Calculated properties

LDA on r2SCAN+rVV10 geometries run on Pca2_1 ZrO2 (111) slab in vacuum (5 cation layers), polarization along c, fluorine substituted for oxygen 2:1 on both surfaces, 1 O replaced per surface per 46 Å² cell (remark: not checked against measurements; it may have no barrier to the lower form; only metastable) finished: vacuum level of the positively polarized surface relative to the negatively polarized surface = -1.16 eV
r2SCAN on r2SCAN+rVV10 geometries run on Pca2_1 Hf0.5Zr0.5O2 (001) slab in vacuum (6 cation layers), [001] polar axis, Hf and Zr on alternating atomic planes, coverage per 26 Å² of 1 NH2⁻ (positive face) and 1 H⁺ (negative face) (remark: not checked against measurements; sensitive to the arrangement of H) finished: vacuum level of the positively polarized surface relative to the negatively polarized surface = -1.24 eV
r2SCAN+rVV10 run on a free-standing (101) film of 8 cation layers cut from polar orthorhombic (Pca21) HfO2, polar axis c, with 2 × (OH⁻ added on the positive face and H⁺ added on the negative face) per 36 Å² cell (remark: not checked against measurements; sensitive to the arrangement of H) finished: vacuum level of the positively polarized surface relative to the negatively polarized surface = 0.00 eV, change in ionization potential relative to the bare film (from the bulk VBM, averaged over both surfaces) = -1.39 eV